First-principles data

| Formula | Symmetry | System | Theory | Remark | Result |
|---|---|---|---|---|---|
| ferroelectric LiNbO3 | R3c | Ce on Li's site | DD-RSH-CAM | not checked against measurements | free-to-bound emission linewidth at 300 K (hole capture in charge state +2) 0.74 eV |
| a-InGaZnO (In:Ga:Zn = 1:2:1) | - | Zn atom (neighbours O at 1.98, 1.99, 2.16, 2.22 and 2.34 Å; nearest metal Ga at 3.22 Å; 2.44 Å from the defect) at interstitial H (charge +1; as a hydroxyl; nearest metals Ga at 2.4 Å, Ga at 2.4 Å, Zn at 2.4 Å, Ga at 2.7 Å and Zn at 2.9 Å) | r2SCAN | such values missed their lab check; a learned potential made the glass | zinc-67 quadrupolar coupling C_Q 19.7 MHz; quadrupole asymmetry parameter η 0.33 |
| YPdSi | Pmmn, no. 59 | r2SCAN structure, axes a < c < b | r2SCAN + Boltzmann transport with a constant mean free path | this method missed its lab check; so anisotropic that a polycrystal's value can lie far from the mean | 295 K Hall concentration (unsigned, from the mean Hall coefficient) 1.54 ×10²² cm⁻³; Hall mobility μ<sub>H</sub> at 295 K per nanometer of mean free path 1.58 cm² V⁻¹ s⁻¹ |
| rutile SnO<sub>2</sub> | - | Si interstitial defect | r2SCAN | - | Si–O nearest-neighbour bond length for charge +4 1.72 Å; Si–O nearest-neighbour bond length for charge +3 1.73 Å |
| gas-phase dissociation Ru(acac)(CO)2⁻ → Ru(CO)2 + acac⁻ | - | acac: acetylacetonato | ωB97M-V//ωB97X-D3(BJ) | not checked against measurements | ΔE of dissociation at 0 K 3.43 eV |
| the gas-phase dissociation InEtCl2⁺ → InEtCl⁺ + Cl | - | - | ωB97M-V//ωB97X-D3(BJ) | not checked against measurements | ΔE of dissociation at 0 K 1.44 eV |
| gas-phase dissociative electron attachment e⁻ + SnMe3Ph → SnMe3 + Ph⁻ | - | - | PBE0-D3(BJ)//ωB97X-D3(BJ) | not checked against measurements | E<sub>th</sub> (thermochemical, 0 K) 2.38 eV |
| Ta2O5 | C2/m | - | r2SCAN+rVV10//rev-vdW-DF2 | not checked against measurements; has imaginary modes | Δ<sub>f</sub>H at T = 298 K, harmonic, referenced to Ta(s) + O<sub>2</sub>(g) at p(O<sub>2</sub>) = 1 bar -3.086 eV/atom |
| CO<sub>2</sub> on Si-terminated RhSi(011) (MnP prototype, axes b < a < c) | - | - | optB88-vdW//rev-vdW-DF2 | the same calculation in rev-vdW-DF2 missed its lab check on binding energies | harmonic free energy of adsorption at 10 Pa and 200 °C 0.39 eV; harmonic free energy of adsorption at 10 Pa and 300 °C 0.63 eV; harmonic free energy of adsorption at 10 Pa and 400 °C 0.87 eV |
| zinc blende Ge<sub>0.5</sub>Si<sub>0.5</sub> | - | Sn-for-Ge substitution, ordered model, neutral, 1e20 defects/cm³, 300 K, relaxation-time approximation | r2SCAN + T-matrix and Boltzmann transport | this method missed its lab check; the real, disordered material conducts heat much less well | frequency at which the cumulative κ<sub>L</sub> reaches 50% of its total 1.7 THz; phonon mean free path Λ corresponding to a normalized cumulative thermal conductivity of 50% 930 nm |
| a-Si<sub>3</sub>N<sub>4</sub> with an areal density of 4.3 per nm² for NH<sub>2</sub> and 4.3 per nm² for NH | - | (cyclopentadienyl)tris(dimethylamido)hafnium adsorbed on a full inhibitor layer of pivalic acid (bound by tBuCOOH + NH2* → C5H9O2* + NH3; 3.4 per nm²), 1.16 nm² cell | transition-state theory on HSE06-D3(BJ)//r2SCAN+rVV10 | not checked against measurements; one patch of a glass that a learned potential made; the slab has a lower form; with estimated vibrations | Arrhenius E<sub>a</sub> for molecular desorption at 250 °C 0.64 eV; lg(k<sub>des</sub>/s⁻¹), molecular desorption, T = 150 °C 11.5; lg(k<sub>des</sub>/s⁻¹), molecular desorption, T = 250 °C 13.0 |
| clean C54 TiSi<sub>2</sub>(001) surface | - | surface Ti atom (bonded to H and 8 Si, and to C and Ga of the adsorbate; 0.1 Å above the adsorbate-free surface's top heavy atom) beside intact adsorbed GaEt3, coverage 0.64 per nm² | RPBE ΔSCF on r2SCAN+rVV10 geometries | its lab check passed, but had no case like this; the thin slab distorts; the surface is metastable, as it has a lower form; its calibration, in a metal, may not carry over; at best metastable, as a reacted form is lower | binding energy E<sub>b</sub> of the titanium 2p3/2 level with respect to the Fermi energy after calibration to one experimental line 454.06 eV |